(110)-oriented InAs with a clean surface, etch step (*As)(*AsH)(*F)InF2 → the surface without it + InF3(g) (InF3 leaving; once the site has reacted with 3 HF), 1.57 nm² surface cell by r²SCAN+rVV10 (remark: not checked against measurements; it's only for a move to another site; the saddle may be that of another motion) -> activation barrier 0.73 eV, reverse barrier (from an intermediate) 0.66 eV, overall barrier (largest rise from any state to a later one, desorption included) 2.60 eV
non-crystalline In–Ga–Zn oxide with [In]:[Ga]:[Zn] = 1:3:2, 96 O atoms, non-defective cell, melt-quench realization 8 by LAK on r²SCAN geometries (remark: such values missed their lab check; a learned potential made the glass) -> mean size of the quadrupole coupling C_Q of ¹⁷O (over all) 3.85 MHz, mean size of the quadrupole coupling C_Q of ¹⁷O (over the 66 bonded to 3 metals) 4.44 MHz, mean size of the quadrupole coupling C_Q of ¹⁷O (over the 29 bonded to 4 metals) 2.50 MHz